| formula | space group | system | theory | remark | result |
|---|---|---|---|---|---|
| Ta5W4 | I4/mmm | - | OFR2 | - | density of states within about 0.2 eV of the Fermi energy 0.827 states/eV per atom |
| MoCo2PtSi5 | Cm | - | r2SCAN | - | density of states within about 0.2 eV of the Fermi energy 0.088 states/eV per atom |
| ScAlSi2 | P-3m1 | - | HSE06 | - | density of states within about 0.2 eV of the Fermi energy 0.210 states/eV per atom |
| WPd7 | I4/mmm | - | LDA | - | density of states within about 0.2 eV of the Fermi energy 0.746 states/eV per atom |
| V5MoC4 | P4/m | - | LDA | - | density of states within about 0.2 eV of the Fermi energy 0.506 states/eV per atom |
| Sn2PtTe6 | P-3m1 | -2.4% biaxial strain in the (10-10) plane | LDA | - | density of states within about 0.2 eV of the Fermi energy 0.435 states/eV per atom |
| Zr2CoPdSi2 | C2/m | - | r2SCAN | - | density of states within about 0.2 eV of the Fermi energy 0.497 states/eV per atom; shear modulus (VRH average) 105.0 GPa; VRH Young's modulus 263.2 GPa; Poisson's ratio (Hill) 0.253; longitudinal sound velocity vl (polycrystalline) 6.650 km/s; S-wave velocity of the polycrystalline material 3.823 km/s |
| Ti2Ag | Cmmm | - | PBEsol+SOC | - | density of states within about 0.2 eV of the Fermi energy 1.645 states/eV per atom; largest local spin magnetic moment μ_spin 0.381 μB; maximum absolute local orbital moment 0.004 μB |
| cubic ZrN | - | - | HSE06 | - | density of states within about 0.2 eV of the Fermi energy 0.278 states/eV per atom; mean carrier speed at the Fermi energy 12.14 10⁵ m/s |
| RuAgCu2 | P2/m | +2.4% biaxial strain in the (001) plane | PBEsol | - | density of states within about 0.2 eV of the Fermi energy 0.525 states/eV per atom; mean carrier speed at the Fermi energy 4.498 10⁵ m/s; total energy per atom referenced to zero strain 16.99 meV per atom; average in-plane normal stress (+ tensile, − compressive) 8.036 GPa |
| Cu2ZnSi2 | C2/m | biaxially strained by -1% in the (001) plane | HSEsol | - | density of states within about 0.2 eV of the Fermi energy 0.216 states/eV per atom; average in-plane normal stress (+ tensile, − compressive) -1.980 GPa |
| YNi3Si2 | P6/mmm | at the lattice parameters of YRh3Si2 | LDA | - | density of states within about 0.2 eV of the Fermi energy 0.754 states/eV per atom; largest local spin magnetic moment μ_spin 0.000 μB |
| orthorhombic IrSi | - | biaxially strained by +1% in the (001) plane | r2SCAN | - | density of states within about 0.2 eV of the Fermi energy 0.437 states/eV per atom; total energy per atom referenced to zero strain 3.216 meV per atom; average in-plane normal stress (+ tensile, − compressive) 3.654 GPa |
| In5N3As2 | R3m | - | vdW-DF | doubtful | density of states within about 0.2 eV of the Fermi energy 0.091 states/eV per atom |
| ordered Sn0.2Ge0.7Si0.1 | Cm | - | N12 | - | density of states within about 0.2 eV of the Fermi energy 0.025 states/eV per atom |
| Pb2HfNbO6 | P4/mmm | - | rSCAN | doubtful | density of states within about 0.2 eV of the Fermi energy 0.418 states/eV per atom |
| Co4Ni5Pt | Amm2 | applied [100]–[001] shear of +5.4% | HSE06 | doubtful: the cells may be in different spin or electronic states, so their differences needn't come from the stated change | density of states within about 0.2 eV of the Fermi energy 0.195 states/eV per atom; spin polarisation of the electronic states near the Fermi level 3.63 %; largest local spin magnetic moment μ_spin 2.278 μB |
| CaIrGeSn | Cmc21 | at 2 GPa | PBEsol | - | density of states within about 0.2 eV of the Fermi energy 0.369 states/eV per atom |
| Nb2AlN | P63/mmc | +1.2% biaxial strain in the (10-10) plane | BEEF-vdW | - | density of states within about 0.2 eV of the Fermi energy 0.290 states/eV per atom |
| Mn2Rh3As | P-3m1 | - | PBEsol+SOC | - | density of states within about 0.2 eV of the Fermi energy 0.688 states/eV per atom; largest local spin magnetic moment μ_spin 3.692 μB; maximum absolute local orbital moment 0.023 μB |
| Co2TiSi2 | I4/mmm | at the lattice parameters of Co2HfSi2 | WC | - | density of states within about 0.2 eV of the Fermi energy 0.614 states/eV per atom |
| ScTa2Al4 | I4/mmm | at the lattice parameters of ScTa2Ga4 | HISS+SOC | - | density of states within about 0.2 eV of the Fermi energy 0.243 states/eV per atom |
| Sc5Co | C2/m | biaxially strained by -1% in the (001) plane | r2SCAN | - | density of states within about 0.2 eV of the Fermi energy 1.211 states/eV per atom; total energy per atom referenced to zero strain 2.036 meV per atom; average in-plane normal stress (+ tensile, − compressive) -1.373 GPa |
| Zr2V2B3 | C2/m | - | r2SCAN | - | density of states within about 0.2 eV of the Fermi energy 0.577 states/eV per atom |